Relaxed structures from a DFT study of SiH2Cl2 adsorbed on Si-terminated IrSi(011) (axes b < a < c) precovered with 8.9 Cl per nm²

They can include metastable forms and reference structures, such as a clean host or a free molecule. Learned potentials proposed many of the starting structures, and made any amorphous part.

A slab (Cl16H2Ir48Si49), relaxed in rev-vdW-DF2 with the first 48 atoms held:
115
Lattice="13.176 0 0 -5.5698 11.9409 0 0 0 27.5" pbc="T T F"
Si 6.923 2.416 6
Si -0.296 2.818 6
Si 2.237 5.401 6
Si 8.194 5.803 6
Si -2.449 8.386 6
Si 3.507 8.788 6
Si 6.04 11.371 6
Si -1.179 11.774 6
Ir 0.398 0.6 6.788
Ir 4.62 2.107 6.788
Ir 8.888 3.585 6.788
Ir -0.066 5.092 6.788
Ir 4.201 6.571 6.788
Ir 8.423 8.078 6.788
Ir -0.485 9.556 6.788
Ir 3.737 11.063 6.788
Ir 6.696 0.194 7.05
Ir 10.963 1.672 7.05
Ir 2.009 3.179 7.05
Ir 6.277 4.657 7.05
Ir -2.677 6.164 7.05
Ir 1.59 7.643 7.05
Ir 5.812 9.15 7.05
Ir -3.096 10.628 7.05
Si 2.703 0.961 7.837
Si 8.66 1.364 7.837
Si 11.193 3.947 7.837
Si 3.973 4.349 7.837
Si 6.506 6.932 7.837
Si -0.713 7.334 7.837
Si 1.82 9.917 7.837
Si 7.777 10.319 7.837
Si 12.434 0.724 8.916
Si 5.215 1.126 8.916
Si 7.747 3.709 8.916
Si 0.528 4.111 8.916
Si 3.061 6.694 8.916
Si 9.018 7.096 8.916
Si -1.625 9.68 8.916
Si 4.331 10.082 8.916
Ir 10.131 0.415 9.704
Ir 1.222 1.894 9.704
Ir 5.444 3.401 9.704
Ir 9.712 4.879 9.704
Ir 0.758 6.386 9.704
Ir 5.025 7.864 9.704
Ir -3.929 9.371 9.704
Ir 0.339 10.849 9.704
Ir -1.368 2.981 9.883
Ir 2.836 4.496 9.881
Ir 6.643 10.452 9.95
Ir 7.527 1.53 9.992
Ir 7.113 5.972 9.969
Ir -1.834 7.492 9.985
Ir 2.44 8.966 10.002
Ir -2.245 11.939 9.991
Si 3.497 2.296 10.731
Si 9.536 2.662 10.709
Si -1.181 5.261 10.744
Si -4.53 11.603 10.746
Si 4.808 5.629 10.769
Si 7.321 8.255 10.762
Si 0.163 8.618 10.783
Si 2.619 11.27 10.752
Si 6.044 2.488 11.838
Si 8.617 5.074 11.823
Si 3.941 8.029 11.832
Si -3.277 8.497 11.84
Si -0.736 11.038 11.843
Si 0.118 2.098 11.901
Si 1.391 5.473 11.862
Si 5.212 11.445 11.859
Ir 10.968 1.806 12.453
Ir 2.127 3.269 12.474
Ir 6.773 0.28 12.621
Ir 6.328 4.756 12.577
Ir -2.61 6.255 12.59
Ir 1.651 7.73 12.621
Ir 5.894 9.233 12.577
Ir -0.529 4.308 12.742
Ir -3.033 10.755 12.656
Ir 7.484 11.791 12.723
Ir 4.138 1.359 12.83
Ir 8.374 2.835 12.772
Ir 7.971 7.334 12.827
Ir -0.959 8.811 12.842
Ir 3.269 10.259 12.763
Ir 3.732 5.835 12.855
Si 9.095 0.649 13.609
Si 1.802 1.072 13.616
Si 10.43 3.856 13.63
Si 8.112 9.62 13.645
Si 4.195 3.629 13.712
Si -0.377 6.556 13.664
Si 5.744 6.908 13.692
Si 1.05 9.905 13.689
Cl 5.525 0.654 14.716
Cl 7.162 3.766 14.685
Cl 9.361 6.578 14.71
Cl 2.49 6.776 14.742
Cl 4.67 9.619 14.684
Cl -2.179 9.801 14.748
Cl 9.061 0.646 15.677
Cl 1.559 1.251 15.656
Cl 10.626 3.735 15.684
Cl -0.496 6.544 15.73
Cl 7.95 9.723 15.704
Cl 4.113 3.649 15.774
Cl 5.829 6.823 15.755
Cl 1.156 9.817 15.752
H 11.973 0.345 16.489
Si 11.674 0.171 17.927
Cl 5.139 10.313 18.201
H 10.822 1.247 18.486
Cl 0.281 0.147 18.955

A slab (Cl16H2Ir48Si49), relaxed in rev-vdW-DF2 with the first 48 atoms held:
115
Lattice="13.176 0 0 -5.5698 11.9409 0 0 0 27.5" pbc="T T F"
Si 6.923 2.416 6
Si -0.296 2.818 6
Si 2.237 5.401 6
Si 8.194 5.803 6
Si -2.449 8.386 6
Si 3.507 8.788 6
Si 6.04 11.371 6
Si -1.179 11.774 6
Ir 0.398 0.6 6.788
Ir 4.62 2.107 6.788
Ir 8.888 3.585 6.788
Ir -0.066 5.092 6.788
Ir 4.201 6.571 6.788
Ir 8.423 8.078 6.788
Ir -0.485 9.556 6.788
Ir 3.737 11.063 6.788
Ir 6.696 0.194 7.05
Ir 10.963 1.672 7.05
Ir 2.009 3.179 7.05
Ir 6.277 4.657 7.05
Ir -2.677 6.164 7.05
Ir 1.59 7.643 7.05
Ir 5.812 9.15 7.05
Ir -3.096 10.628 7.05
Si 2.703 0.961 7.837
Si 8.66 1.364 7.837
Si 11.193 3.947 7.837
Si 3.973 4.349 7.837
Si 6.506 6.932 7.837
Si -0.713 7.334 7.837
Si 1.82 9.917 7.837
Si 7.777 10.319 7.837
Si 12.434 0.724 8.916
Si 5.215 1.126 8.916
Si 7.747 3.709 8.916
Si 0.528 4.111 8.916
Si 3.061 6.694 8.916
Si 9.018 7.096 8.916
Si -1.625 9.68 8.916
Si 4.331 10.082 8.916
Ir 10.131 0.415 9.704
Ir 1.222 1.894 9.704
Ir 5.444 3.401 9.704
Ir 9.712 4.879 9.704
Ir 0.758 6.386 9.704
Ir 5.025 7.864 9.704
Ir -3.929 9.371 9.704
Ir 0.339 10.849 9.704
Ir -1.368 2.982 9.883
Ir 2.836 4.494 9.883
Ir 6.642 10.453 9.947
Ir 3.327 0 9.991
Ir 7.526 1.527 9.991
Ir 7.113 5.972 9.97
Ir -1.835 7.492 9.983
Ir 2.438 8.965 9.996
Si 3.497 2.297 10.736
Si 9.532 2.662 10.712
Si -1.18 5.261 10.747
Si -4.529 11.605 10.741
Si 4.808 5.628 10.773
Si 7.322 8.255 10.761
Si 0.161 8.622 10.778
Si 2.618 11.267 10.757
Si 6.051 2.486 11.839
Si 8.618 5.072 11.824
Si 3.937 8.028 11.829
Si -3.279 8.498 11.839
Si -0.73 11.046 11.845
Si 0.125 2.104 11.901
Si 1.397 5.471 11.858
Si 5.209 11.45 11.859
Ir 10.977 1.815 12.448
Ir 2.131 3.271 12.485
Ir 6.782 0.284 12.637
Ir 6.331 4.752 12.581
Ir -2.611 6.259 12.587
Ir 1.648 7.731 12.611
Ir 5.892 9.232 12.559
Ir -3.035 10.757 12.649
Ir 7.482 11.792 12.713
Ir 4.142 1.356 12.832
Ir 8.388 2.836 12.791
Ir -0.522 4.317 12.753
Ir 7.966 7.336 12.832
Ir -0.958 8.819 12.836
Ir 3.272 10.263 12.768
Ir 3.735 5.837 12.863
Si 9.114 0.645 13.621
Si 1.802 1.067 13.614
Si 10.436 3.864 13.634
Si 8.103 9.626 13.644
Si 4.204 3.627 13.712
Si -0.38 6.567 13.659
Si 5.744 6.902 13.703
Si 1.052 9.908 13.691
Cl 5.528 0.655 14.726
Cl 7.17 3.763 14.691
Cl 9.355 6.578 14.709
Cl 2.456 6.753 14.736
Cl 4.65 9.553 14.676
Cl -2.193 9.805 14.744
Cl 9.236 0.616 15.68
Cl 1.544 1.205 15.655
Cl 10.661 3.758 15.687
Cl -0.553 6.65 15.727
Cl 7.912 9.763 15.697
Cl 4.138 3.629 15.776
Cl 5.834 6.796 15.767
Cl 1.162 9.818 15.753
H 1.094 4.12 16.408
Si 1.086 4.448 17.851
Cl 2.312 6.071 18.177
H -0.262 4.764 18.38
Cl 1.824 2.83 18.888

A slab (Cl16H2Ir48Si49), relaxed in rev-vdW-DF2 with the first 48 atoms held:
115
Lattice="13.176 0 0 -5.5698 11.9409 0 0 0 27.5" pbc="T T F"
Si 6.923 2.416 6
Si -0.296 2.818 6
Si 2.237 5.401 6
Si 8.194 5.803 6
Si -2.449 8.386 6
Si 3.507 8.788 6
Si 6.04 11.371 6
Si -1.179 11.774 6
Ir 0.398 0.6 6.788
Ir 4.62 2.107 6.788
Ir 8.888 3.585 6.788
Ir -0.066 5.092 6.788
Ir 4.201 6.571 6.788
Ir 8.423 8.078 6.788
Ir -0.485 9.556 6.788
Ir 3.737 11.063 6.788
Ir 6.696 0.194 7.05
Ir 10.963 1.672 7.05
Ir 2.009 3.179 7.05
Ir 6.277 4.657 7.05
Ir -2.677 6.164 7.05
Ir 1.59 7.643 7.05
Ir 5.812 9.15 7.05
Ir -3.096 10.628 7.05
Si 2.703 0.961 7.837
Si 8.66 1.364 7.837
Si 11.193 3.947 7.837
Si 3.973 4.349 7.837
Si 6.506 6.932 7.837
Si -0.713 7.334 7.837
Si 1.82 9.917 7.837
Si 7.777 10.319 7.837
Si 12.434 0.724 8.916
Si 5.215 1.126 8.916
Si 7.747 3.709 8.916
Si 0.528 4.111 8.916
Si 3.061 6.694 8.916
Si 9.018 7.096 8.916
Si -1.625 9.68 8.916
Si 4.331 10.082 8.916
Ir 10.131 0.415 9.704
Ir 1.222 1.894 9.704
Ir 5.444 3.401 9.704
Ir 9.712 4.879 9.704
Ir 0.758 6.386 9.704
Ir 5.025 7.864 9.704
Ir -3.929 9.371 9.704
Ir 0.339 10.849 9.704
Ir 7.521 1.506 9.88
Ir -2.251 11.938 9.881
Ir -1.38 2.984 9.96
Ir 2.853 4.508 9.987
Ir 7.125 5.98 9.996
Ir -1.846 7.467 9.95
Ir 2.441 8.952 9.98
Ir 6.644 10.484 9.996
Si 3.505 2.279 10.746
Si 0.16 8.62 10.742
Si 2.619 11.243 10.742
Si -4.527 11.621 10.713
Si 9.493 2.644 10.774
Si -1.164 5.263 10.771
Si 4.849 5.638 10.785
Si 7.304 8.283 10.761
Si 0.133 2.103 11.824
Si 8.631 5.057 11.829
Si 1.417 5.527 11.841
Si 3.957 8.074 11.845
Si 5.168 11.453 11.842
Si 6.086 2.5 11.861
Si -3.276 8.472 11.859
Si -0.757 11.069 11.897
Ir -3.081 10.778 12.45
Ir 6.821 0.299 12.479
Ir 11.028 1.785 12.573
Ir 2.079 3.283 12.598
Ir 6.345 4.758 12.621
Ir -2.593 6.257 12.571
Ir 5.893 9.248 12.643
Ir 4.166 1.338 12.746
Ir 1.661 7.791 12.655
Ir -1.002 8.817 12.715
Ir 3.734 5.837 12.848
Ir 7.962 7.294 12.777
Ir 7.501 11.797 12.787
Ir 8.433 2.864 12.87
Ir -0.508 4.381 12.853
Ir 3.262 10.346 12.864
Si 1.946 0.888 13.632
Si 8.234 9.612 13.624
Si 0.915 10.044 13.62
Si 8.884 0.662 13.733
Si 4.317 3.584 13.666
Si 10.443 3.93 13.704
Si -0.379 6.66 13.656
Si 5.74 6.934 13.691
Cl 11.845 0.781 14.688
Cl 0.882 3.608 14.725
Cl 7.178 3.797 14.746
Cl 9.348 6.588 14.685
Cl 2.495 6.815 14.744
Cl 4.647 9.61 14.737
Cl 0.583 10.259 15.646
Cl 2.156 0.774 15.682
Cl 4.198 3.575 15.733
Cl -0.572 6.825 15.708
Cl 8.341 9.586 15.686
Cl 8.791 0.677 15.797
Cl 10.542 3.826 15.77
Cl 5.85 6.84 15.758
Cl 3.067 8.643 17.947
Cl 1.992 5.453 18.088
H 4.694 6.34 18.601
Si 3.317 6.82 18.864
H 3.026 6.982 20.308

A slab (Cl16H2Ir48Si49), relaxed in rev-vdW-DF2 with the first 48 atoms held:
115
Lattice="13.176 0 0 -5.5698 11.9409 0 0 0 27.5" pbc="T T F"
Si 6.923 2.416 6
Si -0.296 2.818 6
Si 2.237 5.401 6
Si 8.194 5.803 6
Si -2.449 8.386 6
Si 3.507 8.788 6
Si 6.04 11.371 6
Si -1.179 11.774 6
Ir 0.398 0.6 6.788
Ir 4.62 2.107 6.788
Ir 8.888 3.585 6.788
Ir -0.066 5.092 6.788
Ir 4.201 6.571 6.788
Ir 8.423 8.078 6.788
Ir -0.485 9.556 6.788
Ir 3.737 11.063 6.788
Ir 6.696 0.194 7.05
Ir 10.963 1.672 7.05
Ir 2.009 3.179 7.05
Ir 6.277 4.657 7.05
Ir -2.677 6.164 7.05
Ir 1.59 7.643 7.05
Ir 5.812 9.15 7.05
Ir -3.096 10.628 7.05
Si 2.703 0.961 7.837
Si 8.66 1.364 7.837
Si 11.193 3.947 7.837
Si 3.973 4.349 7.837
Si 6.506 6.932 7.837
Si -0.713 7.334 7.837
Si 1.82 9.917 7.837
Si 7.777 10.319 7.837
Si 12.434 0.724 8.916
Si 5.215 1.126 8.916
Si 7.747 3.709 8.916
Si 0.528 4.111 8.916
Si 3.061 6.694 8.916
Si 9.018 7.096 8.916
Si -1.625 9.68 8.916
Si 4.331 10.082 8.916
Ir 10.131 0.415 9.704
Ir 1.222 1.894 9.704
Ir 5.444 3.401 9.704
Ir 9.712 4.879 9.704
Ir 0.758 6.386 9.704
Ir 5.025 7.864 9.704
Ir -3.929 9.371 9.704
Ir 0.339 10.849 9.704
Ir -1.367 2.981 9.883
Ir 2.836 4.495 9.881
Ir 6.643 10.452 9.95
Ir 7.527 1.53 9.993
Ir 7.112 5.972 9.967
Ir -1.834 7.493 9.986
Ir 2.44 8.967 10.002
Ir -2.245 11.939 9.99
Si 3.497 2.295 10.731
Si 9.536 2.663 10.709
Si -1.181 5.262 10.744
Si -4.53 11.604 10.746
Si 4.807 5.629 10.769
Si 7.321 8.255 10.764
Si 0.163 8.619 10.783
Si 2.619 11.27 10.753
Si 6.044 2.489 11.839
Si 8.617 5.075 11.823
Si 3.942 8.031 11.833
Si -3.277 8.498 11.84
Si -0.736 11.039 11.843
Si 0.118 2.099 11.901
Si 1.391 5.474 11.863
Si 5.212 11.446 11.859
Ir 10.968 1.807 12.453
Ir 2.127 3.27 12.474
Ir 6.773 0.281 12.621
Ir 6.329 4.758 12.576
Ir -2.61 6.256 12.591
Ir 1.651 7.731 12.621
Ir 5.895 9.235 12.579
Ir -0.528 4.308 12.743
Ir -3.033 10.757 12.656
Ir 7.485 11.792 12.724
Ir 4.139 1.361 12.831
Ir 8.373 2.836 12.772
Ir 7.972 7.337 12.83
Ir -0.959 8.812 12.842
Ir 3.269 10.26 12.764
Ir 3.732 5.836 12.856
Si 9.096 0.65 13.609
Si 1.803 1.073 13.616
Si 10.43 3.857 13.631
Si 8.112 9.622 13.648
Si 4.195 3.631 13.713
Si -0.376 6.556 13.664
Si 5.745 6.909 13.693
Si 1.05 9.906 13.69
Cl 5.525 0.654 14.717
Cl 7.162 3.767 14.685
Cl 9.362 6.578 14.712
Cl 2.491 6.777 14.742
Cl 4.67 9.62 14.686
Cl -2.18 9.801 14.748
Cl 9.059 0.647 15.677
Cl 1.564 1.252 15.657
Cl 10.626 3.736 15.685
Cl -0.495 6.544 15.73
Cl 7.947 9.729 15.706
Cl 4.114 3.651 15.775
Cl 5.829 6.824 15.757
Cl 1.156 9.818 15.752
H 11.979 0.379 16.479
Si 11.678 0.223 17.918
Cl 5.148 10.366 18.215
H 10.823 1.305 18.463
Cl 0.283 0.219 18.95

A slab (Cl16H2Ir48Si49), relaxed in rev-vdW-DF2 with the first 48 atoms held:
115
Lattice="13.176 0 0 -5.5698 11.9409 0 0 0 27.5" pbc="T T F"
Si 6.923 2.416 6
Si -0.296 2.818 6
Si 2.237 5.401 6
Si 8.194 5.803 6
Si -2.449 8.386 6
Si 3.507 8.788 6
Si 6.04 11.371 6
Si -1.179 11.774 6
Ir 0.398 0.6 6.788
Ir 4.62 2.107 6.788
Ir 8.888 3.585 6.788
Ir -0.066 5.092 6.788
Ir 4.201 6.571 6.788
Ir 8.423 8.078 6.788
Ir -0.485 9.556 6.788
Ir 3.737 11.063 6.788
Ir 6.696 0.194 7.05
Ir 10.963 1.672 7.05
Ir 2.009 3.179 7.05
Ir 6.277 4.657 7.05
Ir -2.677 6.164 7.05
Ir 1.59 7.643 7.05
Ir 5.812 9.15 7.05
Ir -3.096 10.628 7.05
Si 2.703 0.961 7.837
Si 8.66 1.364 7.837
Si 11.193 3.947 7.837
Si 3.973 4.349 7.837
Si 6.506 6.932 7.837
Si -0.713 7.334 7.837
Si 1.82 9.917 7.837
Si 7.777 10.319 7.837
Si 12.434 0.724 8.916
Si 5.215 1.126 8.916
Si 7.747 3.709 8.916
Si 0.528 4.111 8.916
Si 3.061 6.694 8.916
Si 9.018 7.096 8.916
Si -1.625 9.68 8.916
Si 4.331 10.082 8.916
Ir 10.131 0.415 9.704
Ir 1.222 1.894 9.704
Ir 5.444 3.401 9.704
Ir 9.712 4.879 9.704
Ir 0.758 6.386 9.704
Ir 5.025 7.864 9.704
Ir -3.929 9.371 9.704
Ir 0.339 10.849 9.704
Ir -1.368 2.982 9.882
Ir 2.836 4.493 9.881
Ir 6.644 10.453 9.949
Ir 7.527 1.527 9.992
Ir 7.112 5.971 9.966
Ir -1.834 7.493 9.983
Ir 2.438 8.965 9.998
Ir -2.244 11.939 9.988
Si 3.5 2.294 10.738
Si 9.531 2.663 10.713
Si -1.18 5.262 10.746
Si -4.527 11.605 10.743
Si 4.807 5.629 10.774
Si 7.324 8.253 10.765
Si 0.161 8.622 10.784
Si 2.618 11.268 10.759
Si 6.053 2.491 11.841
Si 8.621 5.08 11.824
Si 3.94 8.035 11.829
Si -3.274 8.506 11.84
Si -0.728 11.053 11.845
Si 0.127 2.108 11.899
Si 1.4 5.48 11.859
Si 5.212 11.454 11.859
Ir 10.979 1.819 12.448
Ir 2.134 3.279 12.482
Ir 6.781 0.29 12.64
Ir 6.336 4.76 12.579
Ir -2.608 6.265 12.588
Ir 1.653 7.738 12.622
Ir 5.895 9.237 12.563
Ir -0.521 4.321 12.749
Ir -3.03 10.766 12.656
Ir 7.485 11.798 12.715
Ir 4.143 1.371 12.845
Ir 8.39 2.841 12.793
Ir 7.973 7.348 12.84
Ir -0.953 8.825 12.843
Ir 3.274 10.27 12.773
Ir 3.741 5.844 12.867
Si 9.117 0.651 13.622
Si 1.802 1.077 13.618
Si 10.438 3.869 13.635
Si 8.107 9.634 13.649
Si 4.205 3.637 13.719
Si -0.375 6.57 13.657
Si 5.749 6.909 13.703
Si 1.054 9.915 13.695
Cl 5.53 0.66 14.731
Cl 7.167 3.766 14.692
Cl 9.363 6.581 14.713
Cl 2.468 6.752 14.747
Cl 4.655 9.56 14.68
Cl -2.191 9.807 14.751
Cl 1.505 1.26 15.65
Cl 9.239 0.623 15.682
Cl 10.669 3.757 15.684
Cl -0.531 6.62 15.725
Cl 7.913 9.78 15.703
Cl 4.119 3.651 15.78
Cl 5.846 6.804 15.768
Cl 1.164 9.827 15.76
Cl 1.19 4.052 17.895
H -1.383 5.181 18.572
H 0.54 6.716 18.811
Si 0.028 5.338 18.999
Cl 0.161 4.86 20.993
